| Compound | Symmetry | System | Theory | Electron affinity [eV] |
|---|---|---|---|---|
| ZrPbO4 (110) | I41md, no. 109 | 4.9-Å-thick slab | r2SCAN+rVV10 | 6.20 |